Computed values

| Crystal | Space group | Method | Average distance between In and its 12 nearest neighbours [Å] |
|---|---|---|---|
| Pt4Zn2InGa | No. 38 | DFT (r2SCAN) | 2.794 |